{"formula": "monoclinic CaP2S6", "sg": "C2/c", "xc": "r2SCAN", "elastic constant (C11) [GPa]": 51.7, "elastic constant (C12) [GPa]": 15.0, "elastic constant (C13) [GPa]": 5.0, "elastic constant (C22) [GPa]": 40.2, "elastic constant (C23) [GPa]": 21.1, "elastic constant (C33) [GPa]": 57.2}
{"formula": "orthorhombic BiBa4I5", "sg": "Immm", "xc": "r2SCAN+rVV10", "nearest neighbours (Ba–I) [Å]": 3.43, "nearest neighbours (Ba–Bi) [Å]": 3.46}
{"formula": "tetragonal ZnFeMn6N2", "sg": "P4/mmm", "xc": "r2SCAN", "resistivity times mean free path along worst axis [×10⁻¹⁶ Ω m²]": 52.7}
{"formula": "monoclinic Au3Rb3Cl8", "sg": "C2/c", "xc": "r2SCAN+rVV10 shifted to the HSE06 gap", "refractive index at 589 nm (at 37° from a)": 0.03, "refractive index at 589 nm (along b)": 2.01, "refractive index at 589 nm (at 27° from c)": 2.05}
{"formula": "hexagonal CrHfSi", "sg": "P-62m", "xc": "r2SCAN", "mean Bader basin volume (Hf) [Å³]": 14.0, "mean Bader basin volume (Cr) [Å³]": 13.2, "mean Bader basin volume (Si) [Å³]": 19.5}
{"formula": "orthorhombic Bi2Sn9Ba3", "sg": "Immm", "xc": "r2SCAN", "interband ε2 (3 eV)": 14, "interband ε2 (5 eV)": 4.6}
{"formula": "tetragonal GaPt4Sb", "sg": "P4/mmm", "xc": "r2SCAN", "unscreened plasma energy of free electrons [eV]": 7.01, "least unscreened plasma energy over polarisations [eV]": 6.29, "lowest plasmon [eV]": 17.02, "plasmonic quality −ε1/ε2 at 633 nm": 0.33, "sunlight absorbed by an opaque piece [%]": 34, "daylight through a 10 nm film [%]": 26}
{"formula": "rhombohedral SnPd4Mg2Ca", "sg": "R-3m", "xc": "r2SCAN", "permittivity at 633 nm (ε1)": -6.5, "permittivity at 633 nm (ε2)": 11}
{"formula": "tetragonal AlYSi", "sg": "I41md", "xc": "r2SCAN", "plasma frequency [eV]": 1.30, "rms Fermi velocity [×10⁵ m/s]": 4.72, "resistivity times mean free path [×10⁻¹⁶ Ω m²]": 148, "lowest plasma frequency [eV]": 1.03, "highest plasma frequency [eV]": 1.42, "resistivity times mean free path along best axis [×10⁻¹⁶ Ω m²]": 131}
{"formula": "orthorhombic CuGd2CsSeS3", "sg": "Cmcm", "xc": "r2SCAN+rVV10", "electron mass (along a) [m_e]": 0.33, "electron mass (along b) [m_e]": 0.99, "electron mass (along c) [m_e]": 2.0}
{"formula": "triclinic C16H19N2Sb", "sg": "P-1", "xc": "r2SCAN+rVV10 shifted to the HSE06 gap", "refractive index at 589 nm (at 23° from a)": 1.78, "refractive index at 589 nm (at 62° from c)": 2.01, "refractive index at 589 nm (at 34° from c)": 2.03}
{"formula": "tetragonal AlPd4Mg5", "sg": "P4/mmm", "xc": "r2SCAN", "states at the Fermi level [per eV per atom]": 0.31}
{"formula": "PdAg4Au3", "sg": "C2/m", "xc": "r2SCAN", "states at Fermi level with spin-orbit coupling [per eV per atom]": 0.30}
{"formula": "monoclinic ULa2Cs2S6", "sg": "C2/m", "xc": "r2SCAN+rVV10", "volume [Å³/atom]": 34}
{"formula": "tetragonal Al5CoLa", "sg": "P4/mmm", "xc": "r2SCAN", "electrons per atom (filled shells, La 5d)": 3.0, "band centre from the Fermi level (filled shells, La 5d) [eV]": -2.43, "electrons per atom (filled shells, La 4f)": 0.1, "band centre from the Fermi level (filled shells, La 4f) [eV]": -1.51, "electrons per atom (filled shells, Co 3d)": 8.0, "band centre from the Fermi level (filled shells, Co 3d) [eV]": -1.72}
{"formula": "Sc4CoPt2", "sg": "R-3m", "xc": "r2SCAN", "mean Bader charge (Sc) [e]": 1.56, "mean Bader charge (Co) [e]": -0.96, "mean Bader charge (Pt) [e]": -2.63}